Computed values

Crystal; Space group; System; Theory; Result
tetragonal LiScTiO4; P4122; temperature: 300; Boltzmann equation in PET-MAD, on a structure that the potential relaxed and DFT didn't; "off-diagonal share of the lattice thermal conductivity at room temperature in an MLIP-based BTE calculation 21.68 %; four-phonon scattering rate normalized to the total rate for heat-carrying phonons at room temperature (BTE with MLP force constants) 9.3 %; phonon mean free path at which the normalized cumulative κL reaches 0.5 (BTE with an MLFF, T = 300 K) 10.1 nm; BTE-calculated a-axis lattice thermal conductivity κL at room temperature using a machine learning potential (MLP) 4.45 W/m-K; κ_lat along the b axis at room temperature from the phonon Boltzmann equation with a machine-learned potential 4.45 W/m-K; phonon thermal conductivity along the c axis at room temperature from the BTE with an ML potential 5.61 W/m-K"
orthorhombic Ni3Ge; Pmmn; -; r2SCAN; atomic volume 11 Å³ per atom